Computed values

- SnCd₃Se₅ [C222, #21]: r²SCAN electronic contribution to the dielectric constant from r2SCAN 6.57
- half-Heusler IrZrSb: r²SCAN electronic contribution to the dielectric constant from r2SCAN 14.59